DFT results

| Compound | Symmetry | System | expt. | Method | Remark | Result |
|---|---|---|---|---|---|---|
| Al3GaAs4 (1 µm, 1e15 cm⁻³ doping) | - | - | - | VASP (mBJ) | - | reverse breakdown voltage VBR 46.2 V; threshold energy for electron-initiated impact ionization 3.36 eV; field strength for a hole impact ionisation rate of 10⁴ per cm 0.517 MV/cm |
| BiLa2 (112) surface | I4/mmm | - | - | DFT (PBE) | - | electron work function 3.0 eV |
| PbLa3B (110) surface | Pm-3m | - | - | DFT (r2SCAN) | perhaps lowered by a distortion | γ_surf 0.8 J m⁻² |
| Pt3U (112) surface | I4/mmm | - | - | RPBE | - | adsorption energy of atomic hydrogen at the GGA-RPBE level -0.31 eV; RPBE-calculated adsorption energy E_ads for CO -0.94 eV; ΔE_H* − ΔE_CO* from RPBE 0.63 eV |
| Er4ReHO3(C2O4)2(HPO3)3·8H2O | P1 | - | - | hybrid DFT (HSE06) | 4f levels left out | calculated band-gap energy (incl. SOC) 2.43 eV |
| H/Ge2Si2Ge2/H electron-doped to 1.5×10¹³ cm⁻² at a strain of +0.35% | - | - | - | Our DFT code (LDA, rigid bands) | - | electric-field-induced change in Eg -81 meV |
| Rb2CaHf11N16 | C2/m | - | - | DFT (r2SCAN) | - | magnetic moment 0.0 Bohr magnetons per atom |
| BaLaAu | Cmcm | - | - | DFT (PBE) | - | volume per atom 40 Å³ per atom |
| beta-Ga2O3 | - | - | smallest direct gap = 4.9 eV (β, ARPES) | hybrid DFT (HSE06) | - | calculated direct gap Eg^dir 4.26 eV |
| Y8N7 | Fm-3m | compare: mixture | - | DFT (PBEsol) | - | PBEsol equilibrium volume 15.37 Å³ per atom; E_f (PBEsol) -1.723 eV atom⁻¹ |
| SrSi2O5 | Pmn2_1 | - | - | r²SCAN+rVV10 | - | magnetic moment 0.0 Bohr magnetons per atom |
| IrRe (101) surface | Pmma | - | - | DFT (PBE) | - | γ_surf 3.4 J m⁻² |
| Bi2Mg | Cmce | ISPIN = 1 | - | DFT (r2SCAN) | - | crystal density 7.63 g/cm3; cohesion energy 2.12 eV atom⁻¹; electronic density of states at the Fermi level N(EF) 0.439 per eV per atom |
| Na-doped SnSe (10^19.95 cm⁻³) grown at 300 °C with an anion share of 0.98 | - | - | - | VASP (PBEsol with hybrid band edges) | - | log₁₀ of the hole density in cm⁻³ 19.95; acceptor ionisation energy 0.00163 eV; compensating charge density (log10 of the value in cm⁻³) 15.88; dopant chemical potential relative to saturation 0.151 eV |
| GaAs with 2×10¹³ cm⁻³ Ge at +0.52% strain | - | - | - | VASP (PBEsol) | - | dopant ionization energy 21.4 meV; RMS radius 4.36 nm; carrier freeze-out temperature 32.4 K |
| LaSBr | P21/c | - | - | DFT (r2SCAN) | - | calculated band gap Eg 3.1 eV |
| Mg4P6N12S | I-43m | (100) surface | - | DFT (r2SCAN) | - | γ_surf 2.1 J m⁻² |
| CaAu | P21/m | (101) surface | - | DFT (PBE) | - | γ_surf 0.6 J m⁻² |
| ilmenite-type SnTiO3 | - | - | - | vdW-DF-cx | - | crystal density 4.69 g/cm3; energy above the lowest-energy combination of other phases 10 meV per atom |
| FeYBa2O6 | Fm-3m | - | - | DFT (r2SCAN) | - | crystal density 6.24 g/cm3; energy above the lowest-energy combination of other phases -13 meV per atom; cohesion energy 5.73 eV atom⁻¹ |
| HF/trifluoroacetic acid at 280 °C and 15000 Pa | - | - | - | B3LYP-D3(BJ) saddle energies with OrbMol vibrations in Eyring rates | the pressure is the additive's, beside 1,000 Pa of HF | additive's share of the nitride etching rate 0.95; log10 of the selectivity ratio in favor of nitride 3.75 |
| Ag3SBr | R-3c | - | - | DFT (r2SCAN) | - | volume per atom 23 Å³ per atom |
| CuI with 40% CuBr, doped with 10^18.5 cm⁻³ Zn, grown at 200 °C with anion share 0.8 | - | - | - | VASP (PBEsol with hybrid band edges) | - | log₁₀ of the hole density in cm⁻³ 18.09; compensating charge density (log10 of the value in cm⁻³) 17.38 |
| CsAuAs4O6 | P6/mmm | - | - | vdW-DF3-opt2 | - | E_form -1.2 eV atom⁻¹ |